{"formula": "cesium zirconium iodide", "sg": "#164", "xc": "r²SCAN+rVV10", "density [g/cm3]": 4.80, "decomposition energy ΔEd (compound minus competing phases) [meV per atom]": 18, "cohesive energy per atom [eV atom⁻¹]": 3.26}
{"formula": "Li4MoO5", "sg": "#2", "xc": "r²SCAN+U", "density [g/cm3]": 3.85, "decomposition energy ΔEd (compound minus competing phases) [meV per atom]": 11}
{"formula": "ThSbN", "sg": "#129", "xc": "r²SCAN+rVV10", "density [g/cm3]": 8.71, "decomposition energy ΔEd (compound minus competing phases) [meV per atom]": -6, "cohesive energy per atom [eV atom⁻¹]": 6.14, "total DOS at the Fermi energy [per eV per atom]": 0.18}
{"formula": "KP2N3F2", "sg": "#150", "xc": "DFT-r2SCAN", "density [g/cm3]": 2.89, "decomposition energy ΔEd (compound minus competing phases) [meV per atom]": 11, "cohesive energy per atom [eV atom⁻¹]": 4.47}
{"formula": "antimony selenoiodide", "sg": "#31", "xc": "optB86b-vdW", "density [g/cm3]": 5.32, "decomposition energy ΔEd (compound minus competing phases) [meV per atom]": 119, "expt.": "SbSeI (Pnma): density = 5.88 g/cm³ (298 K, X-ray)"}
{"formula": "RbSbS2", "sg": "#2", "xc": "DFT-r2SCAN", "density [g/cm3]": 3.69, "decomposition energy ΔEd (compound minus competing phases) [meV per atom]": -31, "cohesive energy per atom [eV atom⁻¹]": 3.16}
{"formula": "Li3TlCl6", "sg": "#12", "xc": "r²SCAN+rVV10", "density [g/cm3]": 3.47, "decomposition energy ΔEd (compound minus competing phases) [meV per atom]": 8, "cohesive energy per atom [eV atom⁻¹]": 3.15}
{"formula": "Sc2OS", "sg": "#194", "xc": "DFT-r2SCAN", "density [g/cm3]": 4.04, "decomposition energy ΔEd (compound minus competing phases) [meV per atom]": 139, "cohesive energy per atom [eV atom⁻¹]": 5.99, "total DOS at the Fermi energy [per eV per atom]": 0.13}
{"formula": "CsTiOF3", "sg": "#157", "xc": "r²SCAN+rVV10", "density [g/cm3]": 4.18, "cohesive energy per atom [eV atom⁻¹]": 5.35}
{"formula": "NaCu3Te2", "sg": "C2/m", "xc": "DFT-r2SCAN", "density [g/cm3]": 6.00, "decomposition energy ΔEd (compound minus competing phases) [meV per atom]": 30, "cohesive energy per atom [eV atom⁻¹]": 3.20}
{"formula": "Cs2GeTe3", "sg": "#12", "xc": "r²SCAN+rVV10", "density [g/cm3]": 4.53, "cohesive energy per atom [eV atom⁻¹]": 2.99}
{"formula": "SrAg2As2", "sg": "#139", "xc": "DFT-r2SCAN", "density [g/cm3]": 6.77, "decomposition energy ΔEd (compound minus competing phases) [meV per atom]": 41, "cohesive energy per atom [eV atom⁻¹]": 3.18, "total DOS at the Fermi energy [per eV per atom]": 0.36}
{"formula": "KVWO6", "sg": "#76", "xc": "DFT-r2SCAN", "density [g/cm3]": 4.65, "decomposition energy ΔEd (compound minus competing phases) [meV per atom]": 15, "cohesive energy per atom [eV atom⁻¹]": 5.81}
{"formula": "Ni3Be2Si4", "sg": "#58", "xc": "DFT-r2SCAN", "density [g/cm3]": 4.65, "cohesive energy per atom [eV atom⁻¹]": 4.80, "total DOS at the Fermi energy [per eV per atom]": 0.307}
{"formula": "ZnPoF6", "sg": "#148", "xc": "DFT-r2SCAN", "density [g/cm3]": 5.44, "cohesive energy per atom [eV atom⁻¹]": 3.52}
{"formula": "MgHgIn", "sg": "#51", "xc": "DFT-r2SCAN", "density [g/cm3]": 8.16, "cohesive energy per atom [eV atom⁻¹]": 1.65, "total DOS at the Fermi energy [per eV per atom]": 0.36}